* a-InGaZnO$_{4}$ (low density, 5.53 g/cc), In atom (bonded to 6 O at 2.11 to 2.24 Å), melt-quench model no. 8, without defects: DFT (r2SCAN) (remark: such values missed their lab check, which had only other elements; a learned potential made the glass) nuclear quadrupole interaction constant C_Q(¹¹⁵In) 146 MHz, η$_{Q}$ 0.50